Calculated properties

calcium hafnium nitride (Ca$_{4}$HfN$_{4}$) in #2, -1% biaxial strain in the (100) plane
functional: r²SCAN
volume: 17 Å³/atom

Ge$_{3}$Si$_{3}$N$_{8}$ in #174, -1% biaxial strain in the (0001) plane
functional: PET-OMat-S (machine-learned potential)
energy relative to the unstrained cell: 3.263 meV/atom
mean in-plane stress, positive in tension: -4.538 GPa

rock-salt calcium monosulfide, +1.5% biaxial strain in the (001) plane
functional: WC
hole mass (harmonic mean over directions): 0.495 m_e

gallium aluminum phosphide (GaAl$_{2}$P$_{3}$) in #119
functional: PBE
hole mass (harmonic mean over directions): 0.295 m_e